DFT results

Q: What does ωB97X-D3(BJ) give for gaseous Ti(CH3CH(CH3)O)Cl3?
A: The total dipole moment is 4.30 D.

Task: estimate the scalar-relativistic r²SCAN result for the isolated neutral Ar–Xe diatomic system (lowest electronic state found, positive if the Xe end is positive).
Answer: μ(R = 3.25 Å) -0.14 D, μ(R = 3.5 Å) -0.07 D and μ(R = 3.75 Å) -0.04 D

Q: What does scalar-relativistic r²SCAN give for the isolated neutral As–Ta diatomic system (lowest electronic state found, positive if the Ta end is positive)?
A: The μ(R = 1.4 Å) is 0.09 D, the μ(R = 1.5 Å) is 0.78 D, the μ(R = 1.6 Å) is 1.55 D, the μ(R = 1.8 Å) is 2.76 D, the μ(R = 2 Å) is 3.53 D and the μ(R = 2.2 Å) is 4.22 D.

Q: What does rev-vdW-DF2 give for gaseous AlC9H14NO, the monomer of Al2(C7H8NO)2(Me)4 (C7H8NO has SMILES CC([O-])c1ccccn1) (from the crystal with space group P2/c, 2 formula units per primitive cell, hypothetical packing copied from the Ga analogue)?
A: The permanent dipole moment is 6.49 D.

Q: What does ωB97X-D3(BJ) give for gaseous RhH(OH)Cl(CO)?
A: The total dipole moment is 3.00 D.

Task: estimate the PBE0-D3(BJ) result for gaseous YCp2(hmds) (hmds: bis(trimethylsilyl)amido).
Answer: permanent dipole moment 1.65 D, HOMO energy level -6.03 eV, computed E_LUMO − E_HOMO 5.11 eV, zero-point correction 1038.4 kJ mol⁻¹, S⦵(298 K) 726 J/(mol K) and harmonic IR peak position of the most intense band 796 cm^-1

Task: estimate the ωB97X-D3(BJ) result for gaseous SiCl3NHNH2.
Answer: total dipole moment 1.12 D

Q: What does ωB97X-D3(BJ) give for gaseous SiBr(OSiH3)3?
A: The total dipole moment is 0.09 D.

Q: What does PBE0-D3(BJ) give for gaseous HfFCl3?
A: The permanent dipole moment is 0.13 D, the HOMO energy level is -9.70 eV, the computed E_LUMO − E_HOMO is 7.83 eV, the zero-point correction is 14.7 kJ mol⁻¹, the S⦵(298 K) is 370 J/(mol K) and the harmonic IR peak position of the most intense band is 396 cm^-1.

Q: What does ωB97M-V without VV10//ωB97X-D3(BJ) give for gaseous WH2 (name: tungsten dihydride)?
A: The permanent dipole moment is 2.21 D.

Q: What does ωB97X-D3(BJ) give for gaseous MoH(CH2CHCH2)(CO)2?
A: The total dipole moment is 4.29 D.

Q: What does scalar-relativistic r²SCAN give for the isolated neutral Ar–Tc diatomic system (lowest electronic state found, positive if the Tc end is positive)?
A: The μ(R = 0.6 Å) is 1.35 D, the μ(R = 0.7 Å) is 2.16 D, the μ(R = 0.8 Å) is 2.89 D, the μ(R = 0.9 Å) is 2.65 D, the μ(R = 1 Å) is -0.18 D and the μ(R = 1.1 Å) is 0.67 D.

Q: What does scalar-relativistic r²SCAN give for an isolated pair of neutral Xe and Ir atoms (lowest electronic state found, positive if the Ir end is positive)?
A: The μ(R = 0.9 Å) is 4.44 D, the μ(R = 1 Å) is -1.36 D, the μ(R = 1.1 Å) is -1.93 D, the μ(R = 1.2 Å) is -0.95 D, the μ(R = 1.3 Å) is -0.27 D and the μ(R = 1.4 Å) is 0.08 D.

Task: estimate the ωB97M-V without VV10//ωB97X-D3(BJ) result for gaseous Rh(OH)3 (name: trihydroxorhodium).
Answer: permanent dipole moment 3.61 D

Q: What does scalar-relativistic r²SCAN give for an isolated pair of neutral Hg and Pb atoms (lowest electronic state found, positive if the Pb end is positive)?
A: The μ(R = 1 Å) is 1.12 D, the μ(R = 1.1 Å) is 0.77 D, the μ(R = 1.2 Å) is 0.31 D, the μ(R = 1.3 Å) is 0.51 D, the μ(R = 1.4 Å) is 0.39 D and the μ(R = 1.5 Å) is 0.17 D.

Task: estimate the PBE0-D3(BJ) result for gaseous Si(nBu)(OMe)3.
Answer: permanent dipole moment 1.15 D, HOMO energy level -7.78 eV, computed E_LUMO − E_HOMO 7.58 eV, zero-point correction 660.0 kJ mol⁻¹, S⦵(298 K) 543 J/(mol K) and harmonic IR peak position of the most intense band 1147 cm^-1